We ran PBEsol on MgGaAlSe3Te [P1] (remark: doubtful) and found that its hole effective mass mh* harmonically averaged over directions is 0.418 mₑ.
We ran optB88-vdW on Pb2BO3Br [P321] and found that its hole effective mass mh* harmonically averaged over directions is 1.041 mₑ.
We ran HISS on Cd3Al3Sb3S2O [Cm] (remark: doubtful: the gap is so narrow that the bands may be inverted) and found that its hole effective mass mh* harmonically averaged over directions is 0.225 mₑ.
We ran r²SCAN+D3(BJ) on the gold copper aluminum selenide AuCuAl2Se4 [I-4] and found that its hole effective mass mh* harmonically averaged over directions is 0.468 mₑ.
When SnB2O3Cl2 [P31m] is calculated with HSE06 (remark: doubtful), the hole effective mass mh* harmonically averaged over directions is 1.143 mₑ.
When ordered NaAlS0.5Se1.5 [C2] is calculated with r²SCAN+D3(BJ)-ATM (remark: doubtful), the hole effective mass mh* harmonically averaged over directions is 1.541 mₑ.
We ran PBEsol+U on Pb2MnTeO6 [Fm-3m] (remark: not the ground state; doubtful) and found that its hole effective mass mh* harmonically averaged over directions is 0.666 mₑ.
When the lead tin zinc telluride Pb2SnZnTe4 [Pm] is calculated with TASK, the hole effective mass mh* harmonically averaged over directions is 0.599 mₑ.
We ran r2SCAN on Mg4SnSe2Te3 [R3m] and found that its hole effective mass mh* harmonically averaged over directions is 0.489 mₑ.
We ran PBEsol on ordered Rb0.5Li0.5AgTe [P-3m1] and found that its hole effective mass mh* harmonically averaged over directions is 0.189 mₑ.
When GaPSe4 [P-42c] is calculated with LDA, the hole effective mass mh* harmonically averaged over directions is 0.995 mₑ.
We ran TASK on TiGe2O6 [P-31m] and found that its hole effective mass mh* harmonically averaged over directions is 1.143 mₑ.
When Sr2SCl2 [P-3m1] is calculated with rVV10 (remark: doubtful: it relaxed to a cell whose proportions differ from the given one's by over 8%), the hole effective mass mh* harmonically averaged over directions is 1.200 mₑ, the isotropic shear modulus μ (Hill approximation) is 13.53 GPa, the Young's modulus (Voigt–Reuss–Hill average) is 35.41 GPa, the elastic stiffness constant C11 is 64.35 GPa and the elastic stiffness constant C12 is 29.61 GPa.
We ran vdW-DF3-opt1 on ScAgS2 [C2] and found that its hole effective mass mh* harmonically averaged over directions is 0.607 mₑ.
We ran PBEsol on the lead gallium aluminum sulfide PbGaAlS4 [P4/nbm] and found that its hole effective mass mh* harmonically averaged over directions is 0.414 mₑ, its isotropic shear modulus μ (Hill approximation) is 23.14 GPa, its Young's modulus (Voigt–Reuss–Hill average) is 58.80 GPa, its elastic stiffness constant C11 is 66.20 GPa and its elastic stiffness constant C12 is 28.51 GPa.
When the magnesium silver tin sulfide MgAg2SnS4 [I-42m] is calculated with TASK, the hole effective mass mh* harmonically averaged over directions is 0.636 mₑ.